First-principles data

formula, space group, functional, result
Y-Pt-In-Sn compound Y3PtIn3Sn2, P-62m, r²SCAN, number of electrons in occupied 5p states per In atom 2.2; mean energy of the filled indium 5p states measured from the Fermi level -3.70 eV; number of electrons in occupied 5s states per Sn atom 1.3; mean energy of the filled tin 5s states measured from the Fermi level -8.18 eV; number of electrons in occupied 5p states per Sn atom 3.0; mean energy of the filled tin 5p states measured from the Fermi level -3.03 eV
Y4AlTeSe2, P2/m, r2SCAN+rVV10, number of electrons in occupied 5p states per Te atom 4.5; mean energy of the filled tellurium 5p states measured from the Fermi level -4.28 eV; number of electrons in occupied 4p states per Se atom 4.6; mean energy of the filled selenium 4p states measured from the Fermi level -4.85 eV
Ca-Rh-Pd-Ga compound CaRhPdGa2, I-4m2, r²SCAN, number of electrons in occupied 4d states per Rh atom 8.5; mean energy of the filled rhodium 4d states measured from the Fermi level -2.40 eV; number of electrons in occupied 4d states per Pd atom 9.3; mean energy of the filled palladium 4d states measured from the Fermi level -3.56 eV; number of electrons in occupied 4s states per Ga atom 1.3; mean energy of the filled gallium 4s states measured from the Fermi level -6.75 eV
cubic perovskite BaNpO3, -, r2SCAN+U, number of electrons in occupied 2p states per O atom 4.9; band center ε_2p − E_VBM of occupied O states -3.40 eV
V-Pd-Au compound V3PdAu, I4mm, r²SCAN, number of electrons in occupied 3d states per V atom 3.9; mean energy of the filled vanadium 3d states measured from the Fermi level -1.84 eV; number of electrons in occupied 4d states per Pd atom 9.3; mean energy of the filled palladium 4d states measured from the Fermi level -3.38 eV; number of electrons in occupied 5d states per Au atom 9.6; mean energy of the filled gold 5d states measured from the Fermi level -5.03 eV
Y6GeSb3Se2, C2/m, r2SCAN+rVV10, number of electrons in occupied 4d states per Y atom 2.0; mean energy of the filled yttrium 4d states measured from the Fermi level -3.10 eV; number of electrons in occupied 4s states per Ge atom 1.4; mean energy of the filled germanium 4s states measured from the Fermi level -8.36 eV; number of electrons in occupied 4p states per Ge atom 3.3; mean energy of the filled germanium 4p states measured from the Fermi level -1.93 eV
Y-Au-Zn-Ga compound Y2Au4ZnGa3, P-4m2, r²SCAN, number of electrons in occupied 4s states per Ga atom 1.3; mean energy of the filled gallium 4s states measured from the Fermi level -6.94 eV; number of electrons in occupied 4p states per Ga atom 2.7; mean energy of the filled gallium 4p states measured from the Fermi level -3.27 eV
Hg2Sb3I, C2/c, r2SCAN+rVV10, number of electrons in occupied 5d states per Hg atom 9.9; band center ε_5d − E_VBM of occupied Hg states -6.68 eV; number of electrons in occupied 5s states per Sb atom 1.8; band center ε_5s − E_VBM of occupied Sb states -8.92 eV; number of electrons in occupied 5p states per Sb atom 3.4; number of electrons in occupied 5p states per I atom 5.6
NaBiSn2Br8 (sodium bismuth tin bromide), P2/m, r2SCAN+rVV10, number of electrons in occupied 6s states per Bi atom 2.0; band center ε_6s − E_VBM of occupied Bi states -10.37 eV; number of electrons in occupied 6p states per Bi atom 2.0; number of electrons in occupied 5s states per Sn atom 1.9; band center ε_5s − E_VBM of occupied Sn states -5.18 eV; number of electrons in occupied 5p states per Sn atom 1.4
Mg-Rh-Zn-Ga compound MgRh2Zn2Ga2, R-3m, r²SCAN, number of electrons in occupied 4d states per Rh atom 8.7; mean energy of the filled rhodium 4d states measured from the Fermi level -2.81 eV; number of electrons in occupied 3d states per Zn atom 10; mean energy of the filled zinc 3d states measured from the Fermi level -7.58 eV; number of electrons in occupied 4s states per Ga atom 1.3; mean energy of the filled gallium 4s states measured from the Fermi level -7.25 eV
In-Ga compound InGa, Pmmn, r²SCAN, number of electrons in occupied 4p states per Ga atom 1.8; mean energy of the filled gallium 4p states measured from the Fermi level -3.99 eV
CaPTe3, P21/c, r2SCAN+rVV10, number of electrons in occupied 3p states per P atom 3.2; band center ε_3p − E_VBM of occupied P states -5.53 eV; number of electrons in occupied 5s states per Te atom 1.9; band center ε_5s − E_VBM of occupied Te states -10.42 eV; number of electrons in occupied 5p states per Te atom 4.5; band center ε_5p − E_VBM of occupied Te states -1.97 eV
Y4BiSb2Se, P2/m, r2SCAN+rVV10, number of electrons in occupied 4d states per Y atom 2.0; number of electrons in occupied 6s states per Bi atom 1.6; mean energy of the filled bismuth 6s states measured from the Fermi level -11.46 eV; number of electrons in occupied 6p states per Bi atom 3.9; mean energy of the filled bismuth 6p states measured from the Fermi level -2.79 eV; number of electrons in occupied 5s states per Sb atom 1.5
Cs2Li3GaO4 (cesium lithium gallium oxide), Ibam, r²SCAN, number of electrons in occupied 2p states per O atom 5.3; band center ε_2p − E_VBM of occupied O states -1.06 eV
C14H18BrNO3S, P-1, r2SCAN+rVV10, number of electrons in occupied 2p states per C atom 2.9; band center ε_2p − E_VBM of occupied C states -4.44 eV; number of electrons in occupied 1s states per H atom 0.7; band center ε_1s − E_VBM of occupied H states -4.87 eV; number of electrons in occupied 2p states per O atom 4.6; band center ε_2p − E_VBM of occupied O states -3.53 eV
Cs3I2Cl, P-3m1, r2SCAN+rVV10, number of electrons in occupied 5p states per Cs atom 6.0; band center ε_5p − E_VBM of occupied Cs states -6.82 eV; number of electrons in occupied 5p states per I atom 5.8; band center ε_5p − E_VBM of occupied I states -0.31 eV; number of electrons in occupied 3p states per Cl atom 5.8; band center ε_3p − E_VBM of occupied Cl states -1.21 eV